First-principles data

- Ga1 Mn1 Se3 (Cmc21), T/K = 600: r2SCAN+rVV10 frequency below which heat is carried in 100 nm grains (50%) 54 cm-1, frequency below which heat is carried in 100 nm grains (90%) 101 cm-1
- CaMgSi (Pnma), at 600 K: DFT-r2SCAN frequency below which heat is carried in 100 nm grains (50%) 98 cm-1, frequency below which heat is carried in 100 nm grains (90%) 208 cm-1